DFT results

LiTaO3 (space group R3c), LiNbO3-type structure, in hydrostatic tension by HSE06 on r2SCAN geometries (remark: not checked against measurements) -> σ_ideal in hydrostatic tension (est. at r2SCAN ε_peak) 9.01 GPa
TiN (titanium nitride) (space group Fm-3m), under negative hydrostatic pressure by DFT-PBEsol (remark: not checked against measurements; in r2SCAN an instability sets in before the peak) -> σ_ideal in hydrostatic tension (true stress, first peak) 51.0 GPa, average engineering linear strain at the stress maximum 16 %
Ga2O3 (gallium oxide) (space group C2/m), β-gallia-type structure, axes b < c < a, β = 104°, in hydrostatic tension by RPBE (remark: not checked against measurements; in r2SCAN an instability sets in before the peak; the crystal gives way abruptly) -> σ_ideal in hydrostatic tension (true stress, first peak) 11.5 GPa, average engineering linear strain at the stress maximum 3.5 %
Si3N4 (space group P63/m), β-Si3N4-type structure, in hydrostatic tension by HSE06 on r2SCAN geometries (remark: not checked against measurements) -> σ_ideal in hydrostatic tension (est. at r2SCAN ε_peak) 45.2 GPa
C (space group Fd-3m), under negative hydrostatic pressure by RPBE (remark: not checked against measurements) -> σ_ideal in hydrostatic tension (true stress, first peak) 76.7 GPa, average engineering linear strain at the stress maximum 16 %
Rh (space group Fm-3m), in hydrostatic tension by DFT-PBEsol (remark: not checked against measurements; in r2SCAN an instability sets in before the peak) -> σ_ideal in hydrostatic tension (true stress, first peak) 41.2 GPa, average engineering linear strain at the stress maximum 14 %
W (space group Im-3m), in hydrostatic tension by DFT-r2SCAN (remark: not checked against measurements; in r2SCAN an instability sets in before the peak) -> σ_ideal in hydrostatic tension (true stress, first peak) 54.1 GPa, average engineering linear strain at the stress maximum 16 %, σ_ideal/(3B) 0.056
Ir (space group Fm-3m), under negative hydrostatic pressure by DFT-PBEsol (remark: not checked against measurements; in r2SCAN an instability sets in before the peak) -> σ_ideal in hydrostatic tension (true stress, first peak) 54.3 GPa, average engineering linear strain at the stress maximum 14 %